When a (100)-oriented Pd4Sn surface (Fdd2, no. 43) (7.2 Å slab) is calculated with r²SCAN (remark: doubtful: the cells may differ in a second way, such as a distortion that only some of them made, so their differences needn't come from the stated change), the E_vac − EF is 4.8 eV.
When a (110)-oriented Al3Ru2Zn surface (P4/mmm, no. 123) (8.8 Å slab) is calculated with GGA-PBEsol, the E_vac − EF is 4.7 eV.
When a (001)-oriented Ni2YZn4 surface (P42/mnm, no. 136) (4.0 Å slab) is calculated with optPBE-vdW, the E_vac − EF is 4.3 eV.
When a (110)-oriented Fe2Pd8Sb surface (C2/m, no. 12) (7.6 Å slab) is calculated with HSE, the E_vac − EF is 4.5 eV.
When a two-dimensional structure of PdPtSTe3 (P3m1, no. 156) (thickness 1 layer) is calculated with OFR2 (remark: doubtful), the E_vac − EF is 4.2 eV.
We ran r²SCAN on a (11-20)-oriented CuRu surface (P-6m2, no. 187) (3.9 Å slab) and found that its E_vac − EF is 4.4 eV.
When a (010)-oriented Au4InSn2 surface (Pbam, no. 55) (15.6 Å slab) is calculated with DFT-LDA, the E_vac − EF is 4.7 eV.
We ran r²SCAN on the (100) surface of Ni7Al (I4/mmm) (8.7 Å film) and found that its E_vac − EF is 4.8 eV.
We ran mBEEF on a (110)-oriented Ir2MgSc3 surface (P4/mmm, no. 123) (8.8 Å slab) and found that its E_vac − EF is 3.8 eV.
When a (100)-oriented CeKSe4 surface (P4/nbm, no. 125) (9.4 Å slab) is calculated with EV93, the E_vac − EF is 3.4 eV.
When the (11-20) surface of Hf2CSe (R3m) (6.8 Å film) is calculated with HSE, the E_vac − EF is 3.8 eV.
We ran PBEsol+SOC on a (100)-oriented CeClTe surface (P4/nmm, no. 129) (4.4 Å slab) and found that its E_vac − EF is 4.4 eV.
When a (100)-oriented Co2Ga5Sr surface (Immm, no. 71) (7.9 Å slab) is calculated with r2SCAN+rVV10, the E_vac − EF is 4.2 eV.
We ran HSE on a (11-20)-oriented Cu3Ni2Pt surface (P3m1, no. 156) (7.8 Å slab) (remark: doubtful) and found that its E_vac − EF is 4.3 eV.
When Ga substituting for Sn in a sheet of HfMoSe8Sn2 (1 out of 6) is calculated with r²SCAN (remark: doubtful: the cells may differ in a second way, such as a distortion that only some of them made, so their differences needn't come from the stated change), the E_vac − EF is 5.7 eV.
When a (110)-oriented AlSbTi4 surface (C2/m, no. 12) (13.6 Å slab) is calculated with GGA-PBEsol, the E_vac − EF is 3.1 eV.